## O6Ra2SbSc [Fm-3m]
PET-MAD-S 1.6 (machine-learned potential) results
G_VRH: 89.62 GPa
E_VRH: 217.6 GPa
elastic constant C11: 234.4 GPa
elastic constant C12: 73.13 GPa
elastic constant C44: 96.17 GPa
ν (Hill average): 0.214